Computed values

Calculations on the band of the symmetric C-H stretch of CH2 bonded to Al and C (one mode per cell) at the reacting site after the step O-H* + AlEt3 → O-AlEt2* + C2H6 on hydroxylated monoclinic HfO2(-111), with 2.3 terminal OH and 2.3 bridging OH per nm² (1.3 nm² cell) with PBEsol (remark: such values missed their lab check in r2SCAN+rVV10; the product may have lower forms) yield a harmonic normal-mode frequency of 2923 cm-1.
With rev-vdW-DF2, we obtain for the band of the O-H stretch of OH bonded to Si (one mode per cell) at the reacting site before the step O-SiMe3* + AlMe3 → O-AlMe2* + SiMe4 (earlier: SiMe3(NMe2) binds at O-H and loses NMe2 as HNMe2) on α-cristobalite SiO₂(101) with a single-silanol density of 4.9 nm⁻² (simulation cell of 1.6 nm²) (remark: such values missed their lab check in r2SCAN+rVV10) a harmonic normal-mode frequency of 3653 cm-1.